compound; system; method; remark; interstitial H migration energy along [-111] [eV]; interstitial H migration energy along [1-12] [eV]
H diffusion along the coincidence interface of Mo(110) with TiN(001); 12:10 lattice match, 26.2° rotation, strains of -1.9% and -4.1% in TiN; r²SCAN; "this method missed its lab check; an idealized interface"; 0.57; 0.57